Computed values

* rock-salt LiF(110) surface, 9.9 Å thick film: r2SCAN meta-GGA electron affinity χ 0.61 eV; vs observed: LiF (Fm-3m): electron affinity 1 eV (nanostructure, 15 nm nanocrystalline film on Si(001), not epitaxial, (e)